Simulation summary

asymmetric CSL boundary of fcc Cu with an C interstitial, Σ75, 52.2°, (3 $\bar{4}$ 0)/(2 $\bar{1}$1 10), site ranked 64 of 70 from the most stable by a learned potential, 1.04 solute atoms per nm² by r²SCAN (remark: may depend on the cell's size) => shortest C-Cu distance 1.93 Å, Bader charge of the C solute -0.97 e, Voronoi volume of the C solute 8.0 Å³